DFT results

* In3AsSb2 in #156: PET-MAD-S 1.6 (machine-learned potential) formation energy per atom -0.26 eV atom⁻¹
* InTi2O in #194: RPA@r2SCAN formation energy per atom -1.39 eV atom⁻¹
* Si3Ge5 in #215: DFT-r2SCAN formation energy per atom 0.01 eV atom⁻¹
* ZnCa2Si in #38: DFT-HSE06 (remark: doubtful: it includes the strain energy of another functional's geometry) formation energy per atom -0.36 eV atom⁻¹
* Mo2ZrSe8 in #12: DFT-r2SCAN (remark: doubtful: it includes the strain energy of another functional's geometry) formation energy per atom -0.45 eV atom⁻¹
* Sn2Al2Se3S in #42: DFT-PBEsol formation energy per atom -0.62 eV atom⁻¹
* CuAuK2S2 in #12: r2SCAN+D4 (remark: doubtful: it includes the strain energy of another functional's geometry) formation energy per atom -0.86 eV atom⁻¹
* GaIn2Zn3Pd3Rh3 in #35: DFT (LDA) (remark: doubtful: it includes the strain energy of another functional's geometry) formation energy per atom -0.50 eV atom⁻¹